First-principles data

CsF4Sc (P4/mmm, no. 123) by r²SCAN+rVV10 => shear modulus 23 GPa, Young's modulus 59 GPa
F4ORb2V (P4mm, no. 99) by HSE => computed band gap 3.56 eV
NaPrTe2 (Fd-3m, no. 227) by HSE (remark: 4f levels left out) => computed least direct gap 1.68 eV
BaCdHf2Se6 (P-31m) by r²SCAN+rVV10 => volume 29.5 Å³ per atom
AgCs2F5 (F222, no. 22) by HSE => computed band gap 2.15 eV
As2Cd2Ra (P-3m1, no. 164) by HSE => magnetic moment 0.00 μB per atom
LiGaSi2N4 (Cmc21) by HSE => computed least direct gap 5.07 eV, density 4.01 g/cm³
zincblende zinc monosulfide (F-43m, no. 216) by HSE => formation energy -0.97 eV per atom; vs experiment: formation enthalpy = -205.98 kJ/mol, or -1.0674 eV/atom (sphalerite, 298.15 K)